With r2SCAN meta-GGA, we obtain for trigonal Rb3EuP2O8 [P-3m1, trigonal] an average Bader volume per Rb atom of 25.3 Å3, an average Bader volume per Eu atom of 15.3 Å3, an average Bader volume per P atom of 2.8 Å3 and an average Bader volume per O atom of 17.0 Å3.

Calculations on triclinic OsBr5Cl [P-1, triclinic] with r2SCAN+rVV10 yield an average Bader volume per Os atom of 15.2 Å3, an average Bader volume per Br atom of 31.4 Å3 and an average Bader volume per Cl atom of 28.6 Å3.

Calculations on tetragonal InYSr [P4/nmm, tetragonal] with r2SCAN meta-GGA yield an average Bader volume per Sr atom of 25.8 Å3, an average Bader volume per Y atom of 21.4 Å3 and an average Bader volume per In atom of 61.1 Å3.

Calculations on Tl3FeCl5 [I422] with r2SCAN+U+rVV10 yield an average Bader volume per Tl atom of 29.2 Å3, an average Bader volume per Fe atom of 12.9 Å3 and an average Bader volume per Cl atom of 29.3 Å3.

Calculations on trigonal WAl2O6 [P-31m, trigonal] with r2SCAN meta-GGA yield an average Bader volume per Al atom of 3.1 Å3, an average Bader volume per W atom of 8.5 Å3 and an average Bader volume per O atom of 11.5 Å3.

With r2SCAN+rVV10, we obtain for hexagonal Bi3Ca2Sr3 [P63/mcm, hexagonal] an average Bader volume per Sr atom of 24.0 Å3, an average Bader volume per Ca atom of 16.5 Å3 and an average Bader volume per Bi atom of 56.2 Å3.

Calculations on orthorhombic Cu5Ni5Sr2 [Pmmm, orthorhombic] with r2SCAN meta-GGA yield an average Bader volume per Sr atom of 16.7 Å3, an average Bader volume per Ni atom of 14.0 Å3 and an average Bader volume per Cu atom of 14.7 Å3.

With r2SCAN meta-GGA, we obtain for Cr3Pd2 [C2/m] an average Bader volume per Cr atom of 12.6 Å3 and an average Bader volume per Pd atom of 17.2 Å3.

Calculations on hexagonal Zn2Hf [P63/mmc, hexagonal] with r2SCAN meta-GGA yield an average Bader volume per Hf atom of 15.5 Å3 and an average Bader volume per Zn atom of 17.1 Å3.

Calculations on Na3BiSiO4(CO3) [P21/m] with r2SCAN meta-GGA yield an average Bader volume per Na atom of 8.8 Å3, an average Bader volume per Bi atom of 18.3 Å3, an average Bader volume per Si atom of 2.9 Å3, an average Bader volume per C atom of 3.7 Å3 and an average Bader volume per O atom of 17.0 Å3.

Calculations on Sb2Se3 [P21/c] with r2SCAN+rVV10 yield an average Bader volume per Sb atom of 24.8 Å3 and an average Bader volume per Se atom of 31.2 Å3.

Calculations on orthorhombic RhK2RbCl6 [Pmmn, orthorhombic] with r2SCAN+rVV10 yield an average Bader volume per Rb atom of 27.4 Å3, an average Bader volume per K atom of 21.6 Å3, an average Bader volume per Rh atom of 13.1 Å3 and an average Bader volume per Cl atom of 30.7 Å3.

With r2SCAN meta-GGA, we obtain for hexagonal MnSrGe3 [P63/mmc, hexagonal] an average Bader volume per Sr atom of 17.5 Å3, an average Bader volume per Mn atom of 12.9 Å3 and an average Bader volume per Ge atom of 22.9 Å3.

Calculations on KY3F10-type Yb3KF10 with r2SCAN meta-GGA yield an average Bader volume per K atom of 18.6 Å3, an average Bader volume per Yb atom of 11.4 Å3 and an average Bader volume per F atom of 13.1 Å3.

With r2SCAN+rVV10, we obtain for RbLiSiAs2 [C2/m] an average Bader volume per Rb atom of 28.4 Å3, an average Bader volume per Li atom of 3.5 Å3, an average Bader volume per Si atom of 15.2 Å3 and an average Bader volume per As atom of 36.4 Å3.

Calculations on rhombohedral Ir2Li6Ge [R-3m, rhombohedral] with r2SCAN meta-GGA yield an average Bader volume per Li atom of 3.4 Å3, an average Bader volume per Ir atom of 35.4 Å3 and an average Bader volume per Ge atom of 28.9 Å3.

Calculations on hexagonal AlZnCr4C2 [P-6m2, hexagonal] with r2SCAN meta-GGA yield an average Bader volume per Cr atom of 10.6 Å3, an average Bader volume per Zn atom of 15.6 Å3, an average Bader volume per Al atom of 13.4 Å3 and an average Bader volume per C atom of 9.5 Å3.

Calculations on tetragonal Ga3Au4La2Si [P-4m2, tetragonal] with r2SCAN meta-GGA yield an average Bader volume per La atom of 22.3 Å3, an average Bader volume per Au atom of 24.7 Å3, an average Bader volume per Ga atom of 15.4 Å3 and an average Bader volume per Si atom of 16.2 Å3.

Calculations on Rb3Au7 [Cmmm] with r2SCAN meta-GGA yield an average Bader volume per Rb atom of 27.6 Å3 and an average Bader volume per Au atom of 27.5 Å3.

Calculations on orthorhombic Pt5Pd [Cmmm, orthorhombic] with r2SCAN meta-GGA yield an average Bader volume per Pd atom of 14.0 Å3 and an average Bader volume per Pt atom of 15.7 Å3.

Calculations on trigonal Pb2Ag5O6 [P-31m, trigonal] with r2SCAN meta-GGA yield an average Bader volume per Ag atom of 18.7 Å3, an average Bader volume per Pb atom of 15.0 Å3 and an average Bader volume per O atom of 12.5 Å3.

Calculations on monoclinic Ru6V5Ge [P2/m, monoclinic] with r2SCAN meta-GGA yield an average Bader volume per V atom of 9.3 Å3, an average Bader volume per Ru atom of 17.0 Å3 and an average Bader volume per Ge atom of 12.5 Å3.

Calculations on tetragonal Sc2K2P2O [I4/mmm, tetragonal] with r2SCAN meta-GGA yield an average Bader volume per K atom of 22.2 Å3, an average Bader volume per Sc atom of 10.3 Å3, an average Bader volume per P atom of 37.3 Å3 and an average Bader volume per O atom of 13.9 Å3.

Calculations on tetragonal Ir2RuHf [P4/mmm, tetragonal] with r2SCAN meta-GGA yield an average Bader volume per Hf atom of 11.1 Å3, an average Bader volume per Ru atom of 15.0 Å3 and an average Bader volume per Ir atom of 17.5 Å3.

With r2SCAN meta-GGA, we obtain for HfNbMo [Imma] an average Bader volume per Hf atom of 16.2 Å3, an average Bader volume per Nb atom of 18.7 Å3 and an average Bader volume per Mo atom of 21.5 Å3.

With r2SCAN meta-GGA, we obtain for B20 rhodium monogermanide [P213, cubic] an average Bader volume per Rh atom of 16.0 Å3 and an average Bader volume per Ge atom of 13.5 Å3.

With r2SCAN+U+rVV10, we obtain for monoclinic nickel(III) fluoride [C2/m, monoclinic] an average Bader volume per Ni atom of 7.2 Å3 and an average Bader volume per F atom of 13.0 Å3.

With r2SCAN meta-GGA, we obtain for hexagonal PaK2Si3O9 [P63/m, hexagonal] an average Bader volume per K atom of 21.4 Å3, an average Bader volume per Pa atom of 17.9 Å3, an average Bader volume per Si atom of 2.8 Å3 and an average Bader volume per O atom of 17.9 Å3.

Calculations on tetragonal RuMnLaGe2 [I-4m2, tetragonal] with r2SCAN meta-GGA yield an average Bader volume per La atom of 21.5 Å3, an average Bader volume per Mn atom of 13.1 Å3, an average Bader volume per Ru atom of 20.1 Å3 and an average Bader volume per Ge atom of 19.8 Å3.

With r2SCAN meta-GGA, we obtain for orthorhombic Mo14TaHf [Cmmm, orthorhombic] an average Bader volume per Hf atom of 13.1 Å3, an average Bader volume per Ta atom of 15.4 Å3 and an average Bader volume per Mo atom of 16.3 Å3.

With r2SCAN+rVV10, we obtain for orthorhombic AuLaCaTe3 [Cmcm, orthorhombic] an average Bader volume per Ca atom of 15.6 Å3, an average Bader volume per La atom of 22.6 Å3, an average Bader volume per Au atom of 26.5 Å3 and an average Bader volume per Te atom of 40.0 Å3.

With r2SCAN meta-GGA, we obtain for orthorhombic GaLa4C [Cmc21, orthorhombic] an average Bader volume per La atom of 28.7 Å3, an average Bader volume per Ga atom of 38.3 Å3 and an average Bader volume per C atom of 18.0 Å3.